AlN in P63/mmc was studied in revPBE+D3(BJ) (remark: doubtful: it includes the strain energy of another functional's geometry), where its energy relative to the wurtzite structure equals 224.4 meV/atom.